{"formula": "zincblende SZn", "sg": "F-43m, no. 216", "case": "chromium incorporated on the zinc sublattice (Cr_Zn), spin magnetic moments of 3 and 4 μB in charge states +1 and 0, respectively", "xc": "HISS", "remark": "this method missed its lab check", "donor level (0/+1) above Ev [eV]": 0.80, "donor level (0/+1) below Ec [eV]": 3.12, "experiment": "SZn (phase not stated): defect level above the valence band = 1 eV (for Cr, donor (0/+), substitutional on cation site), defect level above the valence band = 1 eV (for Cr, single donor (0/+))"}
{"formula": "4H-SiC", "sg": "P63mc", "case": "Si on C's site next to a vacancy of C, in its lowest form at each charge", "xc": "DFT-r2SCAN", "remark": "its two charges lie on unlike sites or axes; not checked against measurements", "donor level (0/+1) above Ev [eV]": 1.08, "pressure coefficient of the (+1/0) transition level relative to the valence band maximum [meV/GPa]": -4, "d[EC − ε(+1/0)]/dP [meV/GPa]": 6}
{"formula": "HfO4Zr", "sg": "Pc, no. 7", "case": "complex of carbon incorporated on the oxygen sublattice and the hydrogen interstitial (C_O–H_i), at an O site coordinated by 1 Hf and 2 Zr (mean distance 2.11 Å), magnetic moment 0 μB in charge state +3 and 1 μB in charge state +2, metastable configuration in charge state +2", "xc": "DFT-HSE06", "remark": "it has rearranged away from the named sites; one charge is never the lowest (negative U)", "triple donor level (+2/+3) above Ev [eV]": 3.11, "triple donor level (+2/+3) below Ec [eV]": 2.50}
{"formula": "Si-I", "case": "complex of a substitutional palladium atom and the hydrogen interstitial (Pd_Si–H_i), most stable configuration of each charge state", "xc": "DFT-r2SCAN", "donor level (0/+1) above Ev [eV]": 0.28, "pressure coefficient of the (+1/0) transition level relative to the valence band maximum [meV/GPa]": -1, "d[EC − ε(+1/0)]/dP [meV/GPa]": -17}